First-principles data

orthorhombic Cu24Al7Sn (Imm2, No. 44) by DFT-r2SCAN => net moment 0.00 μB per atom
tetragonal ordered Zr0.5Ti0.5In (I4/mmm, No. 139) by DFT-r2SCAN => net moment 0.00 μB per atom